Relaxed structures from a DFT study of these cases:
- an O vacancy with added 2 H near the interface of amorphous La2O3 on amorphous SiO2
- an O vacancy near the interface of amorphous La2O3 on amorphous SiO2

They can include metastable forms and reference structures, such as a clean host or a free molecule. Learned potentials proposed many of the starting structures, and made any amorphous part.

A periodic cell (H2La36O123Si35), relaxed in r2SCAN:
196
Lattice="11 0 0 0 11 0 0 0 26.0342" pbc="T T T"
Si 1.373 3.889 0.07
La 4.888 10.428 0.079
O 5.741 8.068 0.231
O 0.932 8.189 0.321
La 1.331 0.849 0.491
O 7.399 10.823 0.607
O 9.971 0.384 0.817
La 8.712 2.976 0.764
O 2.742 3.381 0.85
O 0.12 3.26 0.883
La 10.304 6.439 0.868
O 2.993 10.393 1.105
La 2.792 7.019 1.375
O 6.122 3.275 1.547
O 8.789 4.973 2.176
O 5.369 10.541 2.449
La 7.249 8.966 2.457
O 0.893 6.086 2.565
O 9.514 8.286 2.564
O 8.61 2.031 2.846
La 6.48 5.311 2.807
O 1.306 0.929 2.936
O 4.115 5.724 2.918
La 10.051 0.027 3.289
La 2.732 3.816 3.324
La 6.359 1.514 3.42
O 2.706 8.269 3.396
La 3.123 10.586 3.494
O 6.402 7.484 4.037
O 4.087 2.208 4.103
La 9.645 3.894 4.203
La 0.207 7.559 4.196
O 7.916 10.264 4.348
O 6.988 4.042 4.566
O 1.002 3.643 4.871
O 0.352 9.835 4.893
O 10.116 1.639 5.039
La 4.022 7.131 4.958
O 3.583 4.908 5.599
O 10.026 5.779 5.626
O 6.321 1.4 5.761
La 1.238 1.49 5.791
O 3.011 10.688 5.991
O 1.817 7.336 6.078
La 7.42 8.54 6.066
La 5.332 3.457 6.176
La 8.467 0.999 6.48
La 1.436 5.112 6.758
O 5.266 8.178 6.858
La 1.311 9.405 7.061
O 8.748 3.102 7.573
O 7.38 10.291 7.65
O 10.601 0.142 7.721
O 1.5 2.774 7.731
La 4.864 10.551 7.688
La 8.813 5.603 7.757
O 8.896 7.923 7.777
O 6.273 4.956 8.066
O 5.011 2.019 8.286
O 10.918 5.232 8.61
O 2.807 9.881 8.666
O 2.909 5.421 8.852
La 4.851 6.808 9.042
La 10.57 2.808 9.2
La 9.306 9.801 9.164
La 7.016 2.97 9.254
La 3.177 2.97 9.374
O 5.197 9.139 9.808
O 8.86 1.35 10.024
O 8.586 4.518 10.14
La 1.179 6.093 10.444
O 0.126 8.527 10.525
O 1.16 3.689 10.741
O 2.644 1.233 10.904
La 2.877 9.819 10.886
O 6.156 6.591 11.116
O 3.211 7.283 11.159
O 8.515 9.827 11.425
O 4.158 3.827 11.534
O 6.508 2.4 11.555
La 6.383 8.859 11.707
La 8.057 5.374 12.126
La 8.496 1.142 12.214
Si 5.389 3.191 12.404
O 4.846 10.562 12.417
La 2.01 2.594 12.567
O 10.644 6.229 12.672
La 10.298 8.75 12.661
La 4.268 6.11 12.813
O -0.001 1.454 12.943
O 1.579 9.728 13.073
O 8.878 3.38 13.243
O 6.033 4.456 13.162
O 1.939 5.05 13.258
O 4.623 2.107 13.396
O 8.2 7.643 13.367
Si 4.77 0.499 13.704
Si 0.563 5.632 13.868
O 5.704 7.713 13.925
O 9.514 10.703 14.029
Si 10.619 0.805 14.385
O 3.38 0.219 14.5
Si 2.083 10.234 14.504
O 6.151 0.338 14.579
Si 7.164 7.756 14.626
Si 9.444 3.51 14.733
O 10.754 4.52 14.778
O 0.919 6.879 14.919
O 0.912 0.175 15.179
O 10.029 2.071 15.281
O 3.477 6.384 15.398
O 2.495 8.939 15.398
O 7.382 9.16 15.441
O 8.268 4.067 15.702
O 7.494 6.568 15.683
Si 2.205 7.401 15.753
Si 6.721 10.551 15.899
O 5.617 4.822 16.028
Si 7.226 5.129 16.379
Si 4.259 5.475 16.562
O 7.765 0.473 16.729
O 5.421 10.258 16.834
H 0.38 3.59 16.966
O 3.139 4.357 16.979
O 2.078 7.357 17.372
O 0.924 3.012 17.527
O 4.515 6.514 17.771
Si 8.02 1.428 18.035
O 9.573 1.981 18.032
O 7.407 5.116 17.967
Si 0.067 1.368 18.101
O 6.976 2.609 18.115
Si 2.385 3.602 18.176
Si 3.354 7.465 18.394
Si 5.184 9.936 18.392
O 3.119 2.25 18.587
O 3.926 8.949 18.552
Si 6.597 4.023 19.029
O 6.564 9.319 19.008
O 4.809 0.297 19.188
O 7.954 0.517 19.378
O 1.919 4.551 19.386
Si 3.691 1.285 19.761
O 2.901 6.923 19.821
Si 7.616 10.078 19.988
O 9.036 9.32 20.23
O 2.428 0.425 20.321
O 0.511 2.148 20.277
O 7.763 3.879 20.331
Si 2.478 5.553 20.546
H 10.731 2.613 20.608
O 4.273 2.18 20.962
Si 1.175 0.922 21.21
O 3.741 4.839 21.212
O 0.3 8.254 21.189
Si 10.213 9.434 21.35
O 0.01 10.836 21.288
O 6.823 10.247 21.385
O 1.4 5.97 21.69
Si 4.412 3.528 21.841
Si 7.498 3.749 21.9
Si 1.291 7.511 22.239
O 2.824 8.095 22.223
O 5.913 3.804 22.302
O 8.051 2.312 22.487
O 1.73 1.454 22.617
O 8.168 4.939 22.773
O 9.5 9.377 22.78
Si 6.272 10.126 22.868
O 4.716 9.707 23.022
O 3.605 3.257 23.239
Si 3.849 8.385 23.423
O 6.347 0.56 23.613
O 0.786 7.785 23.746
O 7.114 9.037 23.716
Si 2.547 2.152 23.838
O 4.89 7.213 23.787
Si 7.562 1.637 23.882
O 8.903 7.099 24.014
Si 8.682 8.676 23.954
Si 8.266 5.612 24.237
O 8.789 0.813 24.573
O 1.42 2.963 24.694
O 0.941 10.35 24.744
O 3.025 8.688 24.801
O 3.425 1.293 24.884
O 7.015 2.71 24.925
O 6.794 5.856 24.934
Si 1.319 8.834 24.941
O 9.185 4.875 25.297
Si 5.503 6.811 25.265
O 9.123 9.267 25.393
La 4.906 3.517 25.71
O 1.343 5.462 25.901
Si 8.825 10.806 25.891
O 4.488 5.789 25.989

A periodic cell (H2La36O123Si35), relaxed in r2SCAN:
196
Lattice="11 0 0 0 11 0 0 0 26.0342" pbc="T T T"
Si 1.317 3.879 0.091
La 4.86 10.419 0.05
O 5.702 8.064 0.229
O 0.903 8.18 0.321
La 1.297 0.835 0.458
O 7.367 10.811 0.602
O 9.936 0.383 0.813
La 8.67 2.962 0.766
O 2.695 3.354 0.848
O 0.073 3.273 0.934
La 10.273 6.435 0.876
O 2.974 10.404 1.081
La 2.761 7.016 1.373
O 6.067 3.265 1.56
O 8.743 4.981 2.171
La 7.222 8.967 2.449
O 5.344 10.538 2.437
O 0.849 6.086 2.58
O 9.496 8.309 2.584
O 8.577 2.028 2.848
La 6.446 5.296 2.81
O 1.272 0.913 2.923
O 4.084 5.734 2.918
La 10.028 0.032 3.286
La 2.721 3.815 3.317
La 6.328 1.506 3.429
O 2.665 8.274 3.389
La 3.102 10.595 3.471
O 6.384 7.483 4.033
O 4.055 2.201 4.102
La 9.656 3.909 4.17
La 0.192 7.578 4.206
O 7.879 10.284 4.341
O 6.971 4.018 4.571
O 1.002 3.644 4.868
La 4.008 7.155 4.95
O 0.314 9.853 4.93
O 10.101 1.662 5.031
O 3.59 4.928 5.599
O 10.023 5.778 5.615
O 6.258 1.373 5.789
La 1.221 1.492 5.788
O 3.009 10.676 5.958
O 1.814 7.358 6.096
La 7.414 8.556 6.055
La 5.326 3.475 6.188
La 8.441 1.034 6.462
La 1.444 5.118 6.749
O 5.259 8.199 6.848
La 1.319 9.429 7.067
O 8.735 3.116 7.586
O 7.394 10.314 7.643
La 4.871 10.605 7.637
O 10.598 0.216 7.727
O 1.527 2.784 7.722
La 8.822 5.623 7.748
O 8.904 7.945 7.756
O 6.274 4.982 8.059
O 5.027 2.048 8.309
O 10.926 5.233 8.594
O 2.801 10.025 8.656
O 2.914 5.429 8.844
La 4.853 6.822 9.018
La 9.316 9.834 9.14
La 10.582 2.8 9.173
La 7.023 3.007 9.278
La 3.185 2.988 9.386
O 5.186 9.165 9.78
O 8.863 1.395 10.042
O 8.589 4.578 10.142
La 1.178 6.106 10.427
O 0.115 8.542 10.486
O 1.162 3.696 10.735
O 2.68 1.27 10.942
La 2.931 9.869 10.864
O 6.158 6.609 11.108
O 3.212 7.315 11.108
O 8.539 9.868 11.405
O 6.561 2.513 11.602
O 4.186 3.875 11.556
La 6.411 8.895 11.652
La 8.061 5.397 12.124
La 8.514 1.171 12.232
Si 5.409 3.257 12.448
O 4.943 10.638 12.382
La 2.02 2.627 12.578
La 10.322 8.791 12.628
O 10.649 6.278 12.67
La 4.264 6.172 12.779
O 0.019 1.466 12.955
O 1.619 9.705 13.04
O 6.022 4.525 13.238
O 1.958 5.107 13.205
O 8.883 3.403 13.275
O 8.198 7.707 13.33
O 4.657 2.148 13.421
Si 4.814 0.534 13.695
Si 0.591 5.677 13.844
O 5.694 7.804 13.885
O 9.523 10.736 14.043
O 3.41 0.218 14.447
Si 10.655 0.81 14.404
Si 2.125 10.217 14.471
O 6.165 0.364 14.612
Si 7.154 7.829 14.573
Si 9.512 3.525 14.737
O 10.802 4.545 14.74
O 0.967 6.896 14.912
O 0.954 0.146 15.149
O 10.114 2.106 15.301
O 2.582 8.92 15.349
O 3.518 6.339 15.43
O 7.389 9.179 15.46
O 7.467 6.576 15.581
O 8.341 4.094 15.738
Si 2.259 7.399 15.748
Si 6.734 10.578 15.932
O 5.658 4.782 16.158
Si 7.246 5.151 16.27
Si 4.248 5.423 16.62
O 7.78 0.508 16.748
H 0.628 3.014 16.68
O 5.445 10.266 16.875
O 3.165 4.278 17.012
O 2.109 7.377 17.361
O 0.992 2.84 17.558
O 4.505 6.46 17.831
O 7.504 5.254 17.926
Si 8.074 1.435 18.071
O 9.569 2.027 18.146
O 7 2.636 18.116
Si 2.361 3.516 18.201
H 8.424 5.287 18.218
Si 3.352 7.45 18.423
Si 5.21 9.923 18.432
Si 0.02 1.264 18.505
O 3.964 8.917 18.584
O 3.228 2.282 18.732
O 6.59 9.282 19.031
Si 6.445 3.84 19.124
O 4.858 0.275 19.247
O 7.873 0.532 19.404
O 1.855 4.529 19.35
O 2.847 6.894 19.826
Si 3.746 1.251 19.869
O 0.471 1.936 20.026
Si 7.619 10.078 20.012
O 9.051 9.349 20.239
O 7.601 3.876 20.371
O 2.533 0.366 20.455
Si 2.422 5.502 20.521
Si 1.151 0.941 21.118
O 4.384 2.139 21.069
O 3.713 4.771 21.13
O 0.25 8.177 21.197
Si 10.229 9.42 21.367
O 6.82 10.224 21.41
O 0.092 10.765 21.378
O 1.385 5.915 21.703
Si 4.362 3.527 21.9
Si 7.42 3.749 21.968
Si 1.263 7.46 22.241
O 2.794 8.05 22.225
O 5.845 3.889 22.383
O 1.622 1.632 22.511
O 7.93 2.291 22.499
O 8.155 4.93 22.785
O 9.475 9.35 22.782
Si 6.249 10.076 22.88
O 4.695 9.656 23.019
O 3.513 3.328 23.275
Si 3.816 8.346 23.422
O 6.303 0.5 23.656
O 7.093 8.983 23.722
Si 2.432 2.191 23.796
O 4.851 7.17 23.796
O 0.765 7.747 23.751
Si 7.499 1.601 23.903
O 8.911 7.078 24.039
Si 8.669 8.653 23.96
Si 8.255 5.602 24.255
O 8.753 0.803 24.571
O 1.321 2.962 24.716
O 0.901 10.324 24.734
O 3.318 1.291 24.809
O 2.995 8.667 24.8
O 6.95 2.67 24.948
O 6.785 5.859 24.947
Si 1.288 8.81 24.932
O 9.163 4.847 25.308
Si 5.479 6.795 25.273
O 9.095 9.255 25.4
La 4.841 3.494 25.713
O 1.314 5.454 25.927
Si 8.795 10.796 25.888
O 4.479 5.769 26.012

A periodic cell (H2La36O123Si35, charge +1, net moment 1 μB), relaxed in r2SCAN:
196
Lattice="11 0 0 0 11 0 0 0 26.0342" pbc="T T T"
Si 1.396 3.892 0.029
La 4.906 10.434 0.078
O 5.729 8.075 0.267
O 0.96 8.206 0.36
La 1.347 0.868 0.466
O 7.42 10.827 0.625
O 9.995 0.401 0.845
La 8.729 2.971 0.788
O 0.139 3.234 0.813
O 2.747 3.36 0.833
La 10.335 6.452 0.915
O 3.016 10.431 1.095
La 2.82 7.021 1.382
O 6.132 3.265 1.556
O 8.807 4.967 2.214
La 7.261 8.972 2.474
O 5.383 10.543 2.456
O 0.919 6.078 2.6
O 9.538 8.303 2.598
La 6.489 5.304 2.825
O 1.31 0.942 2.935
O 8.611 2.028 2.868
O 4.131 5.727 2.924
La 10.068 0.035 3.296
La 2.722 3.835 3.309
La 6.358 1.514 3.432
O 2.701 8.28 3.398
La 3.13 10.596 3.48
O 6.418 7.482 4.049
O 4.088 2.245 4.114
La 9.646 3.903 4.227
La 0.23 7.576 4.219
O 7.918 10.279 4.369
O 6.99 4.015 4.582
O 1.011 3.652 4.874
O 0.363 9.859 4.928
O 10.13 1.651 5.049
La 4.028 7.153 4.958
O 3.585 4.939 5.61
O 10.043 5.795 5.641
O 6.264 1.361 5.795
La 1.252 1.506 5.777
O 3.043 10.67 5.952
O 1.834 7.369 6.124
La 7.414 8.551 6.077
La 5.305 3.455 6.166
La 8.449 1.01 6.452
La 1.445 5.122 6.757
O 5.258 8.182 6.855
La 1.329 9.454 7.062
O 8.736 3.107 7.575
La 4.861 10.609 7.635
O 10.577 0.203 7.739
O 1.512 2.78 7.725
La 8.816 5.62 7.747
O 7.392 10.316 7.672
O 8.887 7.938 7.79
O 6.27 4.976 8.052
O 5.001 2.048 8.305
O 10.913 5.222 8.602
O 2.755 10.168 8.666
O 2.898 5.393 8.864
La 4.831 6.778 8.979
La 9.311 9.836 9.143
La 10.566 2.791 9.163
La 7.005 2.997 9.24
La 3.151 2.937 9.396
O 5.103 9.138 9.741
O 8.846 1.396 10.062
O 8.573 4.557 10.14
La 1.149 6.076 10.429
O 0.119 8.559 10.512
O 1.126 3.69 10.759
La 2.85 9.859 10.851
O 2.614 1.259 10.994
O 6.111 6.586 11.082
O 3.151 7.314 11.12
O 8.507 9.878 11.416
O 6.52 2.526 11.578
O 4.123 3.86 11.572
La 6.355 8.893 11.573
La 7.995 5.372 12.095
La 8.445 1.16 12.216
O 4.888 10.634 12.341
Si 5.366 3.252 12.441
La 2.004 2.652 12.604
La 10.271 8.752 12.614
O 10.6 6.263 12.688
La 4.214 6.175 12.758
O 10.937 1.588 13.058
O 1.519 9.761 13.076
O 5.975 4.524 13.225
O 8.121 7.672 13.243
O 1.907 5.102 13.257
O 4.64 2.131 13.421
O 8.766 3.353 13.374
Si 4.772 0.512 13.662
O 5.607 7.88 13.801
Si 0.533 5.673 13.872
O 9.502 10.718 14.07
Si 10.642 0.765 14.395
O 3.386 0.198 14.451
Si 7.07 7.807 14.473
Si 2.08 10.232 14.495
O 6.134 0.317 14.569
Si 9.398 3.604 14.796
O 10.712 4.545 14.758
O 0.892 6.892 14.95
O 0.927 0.189 15.207
O 10.001 2.079 15.411
O 3.462 6.378 15.42
O 7.29 6.508 15.427
O 2.488 8.935 15.388
O 7.388 9.122 15.393
O 8.259 4.115 15.838
Si 2.188 7.406 15.769
Si 6.693 10.495 15.86
O 5.51 4.701 16.088
Si 7.083 5.161 16.259
H 10.045 1.86 16.405
Si 4.131 5.387 16.57
O 7.719 0.442 16.703
O 5.434 10.15 16.818
O 2.991 4.314 16.979
O 2.095 7.363 17.389
O 0.824 2.968 17.789
O 4.471 6.357 17.838
O 9.929 1.292 17.876
O 7.315 5.415 17.863
Si 8.274 1.183 18.024
O 7.759 2.706 18.197
Si 2.284 3.526 18.213
H 6.62 5.904 18.32
Si 3.351 7.406 18.431
Si 5.232 9.867 18.391
O 3.277 2.31 18.582
O 3.999 8.858 18.576
Si 10.678 2.463 18.858
Si 8.735 3.82 19.002
O 6.616 9.227 18.996
O 4.885 0.26 19.133
O 7.959 0.412 19.391
O 1.95 4.494 19.473
Si 3.784 1.276 19.722
O 2.882 6.896 19.86
Si 7.656 9.96 20.017
O 0.447 1.985 20.205
O 2.539 0.416 20.291
O 9.087 9.235 20.258
O 8.059 4.014 20.469
Si 2.549 5.498 20.591
O 4.458 2.166 20.891
Si 1.221 0.881 21.125
O 3.914 4.807 21.093
O 0.295 8.089 21.245
O 0.172 10.68 21.261
Si 10.286 9.344 21.373
O 6.834 10.141 21.386
Si 4.516 3.495 21.804
O 1.55 5.886 21.811
Si 7.635 3.766 21.996
O 6.029 3.824 22.182
Si 1.348 7.441 22.302
O 2.852 8.099 22.255
O 1.763 1.497 22.518
O 8.134 2.307 22.517
O 9.549 9.374 22.797
O 8.231 4.963 22.877
Si 6.312 10.094 22.889
O 4.756 9.698 23.07
O 3.687 3.24 23.174
Si 3.877 8.38 23.457
O 6.405 0.554 23.576
Si 2.575 2.161 23.766
O 4.919 7.204 23.812
O 0.835 7.749 23.798
O 7.166 9.03 23.752
Si 7.603 1.627 23.899
Si 8.741 8.688 23.99
O 8.971 7.114 24.081
Si 8.313 5.647 24.33
O 8.823 0.818 24.606
O 1.484 3.017 24.624
O 0.965 10.339 24.744
O 3.434 1.295 24.825
O 3.058 8.682 24.838
O 7.024 2.712 24.911
O 6.837 5.892 24.998
Si 1.35 8.829 24.971
Si 5.519 6.814 25.3
O 9.218 4.893 25.382
O 9.17 9.283 25.427
La 4.904 3.497 25.733
O 1.37 5.473 25.923
Si 8.852 10.814 25.923
O 4.51 5.773 26.003

A periodic cell (H2La36O123Si35, charge +4), relaxed in r2SCAN:
196
Lattice="11 0 0 0 11 0 0 0 26.0342" pbc="T T T"
Si 1.207 3.872 0.07
La 4.836 10.343 0.135
O 0.847 8.208 0.246
O 5.557 8.015 0.26
La 1.214 0.769 0.425
O 7.315 10.669 0.7
La 8.616 2.964 0.834
O 10.976 3.116 0.797
O 2.567 3.309 0.831
O 9.913 0.212 0.861
La 10.178 6.524 0.935
O 2.9 10.343 1.057
La 2.67 7.046 1.376
O 5.84 3.268 1.719
O 8.68 4.963 2.188
O 5.259 10.525 2.491
O 0.727 6.122 2.614
La 7.169 8.969 2.585
O 9.467 8.358 2.667
O 1.157 0.857 2.845
O 8.468 1.972 2.868
La 6.404 5.32 2.921
O 4.066 5.828 2.886
La 9.974 0.024 3.302
La 2.77 3.884 3.299
O 2.513 8.267 3.394
La 6.211 1.513 3.508
La 3.002 10.567 3.452
O 6.356 7.467 4.143
O 3.803 2.12 4.236
La 9.672 3.945 4.164
La 0.184 7.609 4.266
O 7.836 10.272 4.444
O 6.901 3.947 4.612
O 1.02 3.696 4.783
O 10.111 1.731 5.011
La 3.969 7.304 4.986
O 0.381 9.968 5.031
La 1.26 1.549 5.621
O 3.633 5.03 5.562
O 10.011 5.795 5.59
O 6.135 1.339 5.855
O 3.248 10.226 5.879
La 7.427 8.501 6.145
O 1.789 7.422 6.213
La 5.285 3.538 6.258
La 8.387 1.051 6.389
La 1.506 5.105 6.729
O 5.295 8.117 6.948
La 1.407 9.556 7.045
La 4.939 10.658 7.541
O 1.517 2.757 7.561
O 8.681 3.102 7.577
La 8.864 5.623 7.706
O 7.412 10.325 7.658
O 10.534 0.409 7.761
O 8.942 7.948 7.848
O 6.316 5.029 8.012
O 5.096 2.102 8.336
O 10.968 5.107 8.543
O 2.733 10.96 8.605
O 2.951 5.32 8.794
La 4.827 6.709 8.909
La 10.543 2.662 9.007
La 9.371 9.918 9.099
La 3.042 2.367 9.283
La 7 3.082 9.285
O 4.883 9.224 9.74
O 8.642 4.709 10.039
O 8.747 1.453 10.075
La 1.263 5.784 10.341
O 0.308 8.992 10.422
O 1.28 3.457 10.663
La 2.636 9.848 10.655
O 3.051 7.315 11.01
O 6.087 6.589 11.116
O 2.931 1.135 11.277
La 6.391 8.986 11.404
O 8.587 9.878 11.362
O 6.676 2.967 11.691
O 4.226 4.091 11.918
La 8.135 5.487 11.938
La 8.364 1.148 12.207
O 5.948 0.114 12.433
La 10.345 8.847 12.545
La 2.135 2.674 12.63
Si 5.484 3.418 12.64
O 10.55 6.341 12.557
La 4.147 6.401 12.645
O 10.999 1.627 12.875
O 1.635 9.749 12.995
O 1.816 5.137 13.15
O 8.916 3.425 13.203
O 8.117 7.794 13.246
O 4.868 2.266 13.619
O 6.187 4.615 13.621
O 5.56 8.15 13.63
Si 5.193 0.656 13.725
Si 0.482 5.786 13.76
O 3.76 0.008 14.133
O 9.715 10.751 14.122
Si 10.836 0.849 14.243
Si 2.312 10.301 14.321
Si 6.976 7.927 14.383
Si 9.4 3.722 14.661
O 0.919 7.069 14.735
O 10.617 4.784 14.768
O 6.304 0.574 14.929
O 1.275 0.472 14.955
Si 6.699 4.941 15.159
O 6.962 6.518 15.249
O 10.183 2.261 15.316
O 3.459 6.463 15.304
O 2.55 9.063 15.36
O 7.264 9.116 15.482
O 8.067 4.126 15.552
Si 2.183 7.522 15.629
O 5.375 4.588 16.044
Si 6.85 10.559 16.045
H 10.765 2.466 16.072
Si 4.038 5.396 16.426
O 2.817 4.328 16.704
O 8.142 0.3 16.757
O 5.648 10.452 17.134
O 2.007 7.38 17.236
O 0.997 2.593 17.679
O 4.31 6.224 17.78
Si 2.337 3.542 18.006
Si 8.821 0.842 18.08
O 10.452 0.428 18.151
O 8.995 2.476 18.257
Si 3.252 7.356 18.286
O 3.449 2.403 18.359
O 3.978 8.773 18.35
Si 5.118 9.872 18.522
Si 0.461 1.515 18.724
O 10.097 4.667 19.09
O 4.351 0.079 19.342
O 1.923 4.409 19.297
O 6.401 9.291 19.327
O 8.019 0.396 19.39
Si 3.52 1.388 19.595
Si 9.37 3.34 19.571
H 10.16 5.438 19.663
O 2.708 6.893 19.706
O 1.733 0.997 19.779
O 10.756 2.228 20.141
Si 7.56 10.042 20.169
Si 2.404 5.499 20.439
O 8.934 9.204 20.363
O 8.248 3.518 20.641
O 3.895 2.134 20.931
O 3.737 4.827 21.043
Si 0.697 1.171 21.241
O 0.284 8.271 21.183
O 10.834 10.869 21.279
Si 10.142 9.369 21.446
O 6.869 10.493 21.538
O 1.284 5.877 21.559
Si 4.291 3.499 21.756
O 5.877 3.58 21.832
Si 7.468 3.509 22.079
Si 1.247 7.411 22.198
O 2.797 7.912 22.153
O 1.534 1.754 22.41
O 7.884 2.083 22.687
O 4.647 9.591 22.826
O 7.931 4.774 22.917
O 9.494 9.333 22.888
Si 6.172 10.086 22.924
O 3.555 3.329 23.178
Si 3.8 8.297 23.356
O 0.739 7.668 23.695
O 7.042 8.967 23.682
O 6.131 0.424 23.843
Si 2.409 2.292 23.782
O 4.856 7.159 23.769
O 8.765 7 23.895
Si 8.589 8.579 23.981
Si 7.381 1.463 24.104
Si 8.133 5.561 24.33
O 1.293 3.123 24.584
O 0.845 10.297 24.573
O 8.649 0.645 24.681
O 3.206 1.309 24.738
O 2.954 8.665 24.697
Si 1.248 8.796 24.848
O 6.853 2.606 25.068
O 6.688 5.823 25.056
Si 5.358 6.759 25.29
O 9.099 4.867 25.361
O 8.995 9.088 25.459
La 4.731 3.484 25.852
O 4.284 5.743 25.922
O 1.168 5.452 26.017
Si 8.736 10.635 25.99

A periodic cell (H2La36O123Si35, charge +2), relaxed in r2SCAN:
196
Lattice="11 0 0 0 11 0 0 0 26.0342" pbc="T T T"
O 0.737 8.292 0.101
La 4.799 10.392 0.151
O 5.5 8.021 0.29
La 1.199 0.736 0.428
O 0.066 2.996 0.469
La 8.76 2.878 0.703
O 9.852 0.275 0.777
La 10.088 6.55 0.808
O 7.275 10.646 0.776
O 2.524 3.541 1.019
O 2.836 10.155 1.085
La 2.573 7.19 1.382
O 5.392 3.394 2.019
O 8.694 4.952 2.128
O 0.622 6.276 2.531
O 5.202 10.601 2.547
La 7.117 9.021 2.627
O 1.089 0.851 2.726
O 9.415 8.477 2.672
O 8.397 1.999 2.799
La 6.399 5.389 2.896
O 4.079 6.033 2.927
La 9.919 0.057 3.259
La 2.927 3.989 3.332
O 2.418 8.304 3.447
La 6.16 1.595 3.507
La 2.943 10.574 3.456
La 9.615 4.016 4.143
O 6.375 7.491 4.194
La 0.133 7.656 4.241
O 3.583 2.051 4.374
O 7.85 10.289 4.503
O 6.937 4.041 4.612
O 1.028 3.82 4.741
O 10.096 1.802 4.942
La 3.973 7.405 5.012
O 0.434 10.07 4.984
La 1.294 1.667 5.518
O 3.711 5.088 5.598
O 9.904 5.879 5.572
O 6.174 1.43 5.838
O 3.366 10.051 5.856
O 1.752 7.447 6.232
La 7.484 8.478 6.171
La 5.375 3.623 6.323
La 8.424 1.056 6.37
La 1.561 5.141 6.738
O 5.375 8.101 7
La 1.428 9.613 7.003
O 1.545 2.771 7.53
La 4.985 10.637 7.537
O 8.716 3.103 7.591
La 8.903 5.634 7.749
O 7.447 10.345 7.659
O 10.542 0.421 7.765
O 8.957 7.952 7.932
O 6.384 5.029 8.06
O 5.153 2.111 8.356
O 0.023 5.118 8.545
O 2.785 10.949 8.566
O 3.01 5.306 8.792
La 10.587 2.663 9.002
La 4.879 6.717 8.955
La 9.409 9.943 9.133
La 3.076 2.358 9.254
La 7.065 3.049 9.327
O 4.931 9.226 9.751
O 8.818 1.448 10.109
O 8.714 4.681 10.07
La 1.329 5.762 10.366
O 0.36 9.026 10.434
O 1.344 3.446 10.655
La 2.683 9.84 10.657
O 3.121 7.294 11.012
O 6.153 6.583 11.127
O 2.97 1.124 11.24
La 6.459 8.979 11.421
O 8.647 9.882 11.397
O 6.75 2.955 11.714
O 4.301 4.091 11.922
La 8.215 5.462 11.982
La 8.436 1.142 12.266
O 6.009 0.116 12.413
La 2.216 2.659 12.641
O 10.632 6.347 12.559
La 10.409 8.852 12.579
Si 5.553 3.413 12.655
La 4.215 6.396 12.681
O 0.093 1.658 12.918
O 1.705 9.708 12.993
O 1.881 5.127 13.126
O 8.997 3.396 13.243
O 8.184 7.754 13.228
O 4.921 2.25 13.607
O 6.264 4.609 13.619
O 5.64 8.152 13.618
Si 5.252 0.636 13.719
Si 0.56 5.783 13.77
O 9.792 10.783 14.108
O 3.809 10.988 14.079
Si 10.911 0.884 14.293
Si 2.373 10.272 14.327
Si 7.055 7.919 14.382
Si 9.488 3.703 14.707
O 1.011 7.058 14.739
O 10.687 4.788 14.761
O 6.347 0.537 14.915
O 1.351 0.443 14.95
Si 6.762 4.928 15.176
O 7.013 6.511 15.243
O 3.546 6.452 15.292
O 10.294 2.263 15.36
O 2.629 9.039 15.36
O 7.394 9.127 15.422
O 8.14 4.135 15.55
Si 2.274 7.498 15.659
O 5.423 4.546 16.004
Si 6.894 10.528 16.057
H 10.848 2.418 16.182
Si 4.065 5.322 16.407
O 2.811 4.294 16.569
O 8.102 0.318 16.797
O 5.643 10.265 17.039
O 2.1 7.336 17.255
O 0.95 2.572 17.543
O 4.36 6.113 17.768
Si 2.292 3.473 17.871
Si 8.716 1.014 18.113
O 10.309 0.606 18.204
O 8.668 2.643 18.16
O 3.485 2.448 18.256
Si 3.337 7.254 18.331
O 4.088 8.645 18.416
Si 5.138 9.847 18.507
Si 0.417 1.617 18.83
O 9.716 4.925 18.752
O 1.889 4.418 19.123
O 4.33 0.078 19.164
H 9.914 5.667 19.327
O 6.446 9.361 19.344
O 7.854 0.57 19.401
O 1.753 0.93 19.434
Si 3.351 1.315 19.43
Si 9.327 3.501 19.403
O 2.822 6.751 19.741
O 10.641 2.614 19.848
Si 7.572 10.185 20.174
O 9.007 9.46 20.337
Si 2.318 5.355 20.385
O 8.363 3.684 20.673
O 3.82 1.993 20.8
O 0.234 8.275 21.114
O 3.465 4.595 21.207
O 5.851 3.6 21.397
O 1.148 5.841 21.409
Si 10.168 9.449 21.495
Si 4.298 3.283 21.631
O 6.873 10.522 21.583
O 10.929 10.832 21.785
Si 7.375 3.585 21.933
Si 1.18 7.351 22.051
O 2.752 7.809 22.106
O 7.636 2.21 22.737
O 4.588 9.552 22.732
O 9.357 9.035 22.823
O 1.96 1.149 22.922
O 7.583 4.837 22.931
Si 6.08 10.127 22.904
O 4.022 2.918 23.194
Si 0.355 0.599 23.265
Si 3.764 8.254 23.268
O 0.689 7.529 23.587
O 5.939 0.466 23.823
O 4.846 7.168 23.774
O 6.915 9.058 23.777
Si 2.769 2.106 23.918
Si 8.435 8.554 24.008
Si 7.175 1.519 24.114
O 8.486 6.971 24.153
O 0.811 10.174 24.234
Si 7.884 5.483 24.377
O 1.895 3.327 24.578
O 2.89 8.634 24.605
O 8.42 0.634 24.664
Si 1.203 8.668 24.664
O 3.445 1.354 25.205
O 6.465 5.682 25.215
O 6.725 2.542 25.256
O 8.932 4.767 25.316
Si 5.22 6.775 25.329
O 8.954 9.129 25.438
La 4.637 3.589 25.911
O 4.047 5.857 25.927
Si 1.303 3.931 26.017
O 1.012 5.492 25.971
Si 8.639 10.654 25.962
